First-principles data

compound & system & method & remark & activation energy with respect to the adsorbed reactant [eV] & energy of the transition state above the separated reactants [eV] & reverse barrier height with respect to the products in their adsorbed state [eV] \\
\hline
OH-terminated amorphous InGaZnO4 (6.9 OH/nm²) & reaction O-WF5* + H2O → O-WF4(OH)* + HF (co-reactant's ligand exchange; following O-H* + WF6 → O-WF5* + HF; the grafted W is bonded to one O and one OH of the surface), in-plane supercell area 1.16 nm² & r2SCAN+rVV10 & this method missed its lab check on barriers; one patch of a glass that a learned potential made & 1.13 & 0.13 & 0.60 \\